Calculated properties

At the MACE-MPA-0 (machine-learned potential) level, La4Ni3CO7 (Immm) (far pair) shows a pair interaction energy (negative = attractive) of 0.393 eV.

At the DD-r2SCANH level, YScTa2O8 (C2) shows a calculated width of the largest electronic gap close to EF of 6.078 eV and a calculated ε(lowest unoccupied) − ε(highest occupied) of 6.078 eV.

According to r2SCAN+rVV10, LiC2HO2 (P-1) has a calculated smallest valence-to-conduction band gap at the same k-point of 3.671 eV.

At the PBEsol level, a S_N center (site 2 of 3) in Hf3Zr2TiN6 (P-3m1) (sublattice concentration 1/24) shows a ΔE_sub of 2.7 eV.

At the r²SCAN level, an Al_Sb⁰ center (site 6 of 7) in Ga5Al2Sb7 (R3m) (42-atom simulation cell, with respect to the elemental phases) (remark: doubtful) shows a formation enthalpy of 1.9 eV.

According to HSE06, a neutral K vacancy in KInO2 (R-3m) (28-atom cell) has a calculated width of the largest electronic gap close to EF of 3.399 eV, a calculated ε(lowest unoccupied) − ε(highest occupied) of 0.000 eV, a total spin magnetic moment of the cell of 1 μB and a largest local spin magnetic moment μ_spin of 0.117 μB.

At the PBEsol level, AgMnSe2 (R3m) (remark: not the ground state) shows a calculated bandgap energy of 0.0 eV.

According to vdW-DF3-opt2, a V_Sc⁰ center (site 4 of 6) in Sc6InAlN8 (Cm) (32 atoms per supercell) has a calculated width of the largest electronic gap close to EF of 0.786 eV and a calculated ε(lowest unoccupied) − ε(highest occupied) of 0.000 eV.

According to TASK, Mn2Co3Si (Cmmm) has a calculated bandgap energy of 0.0 eV.

At the PBEsol+DMFT level, a V_Sb⁰ center (7-fold site) in MnSb4Se7 (C2/m) (36 atoms per supercell) (remark: not the ground state) shows a max. long-lived d moment (PM state) of 4.632 μB and an instantaneous d-shell moment (maximum over sites) of 4.675 μB.

At the LDA level, HfPtPd2Te8 (P3m1) shows a density of states N(E) averaged over approximately EF ± 0.4 eV of 0.428 states/eV per atom.

According to r²SCAN, an YNi2In(10-10) slab (P6_3/mmc) (11.3 Å slab) has a surface energy per unit area of 1.7 J/m^2.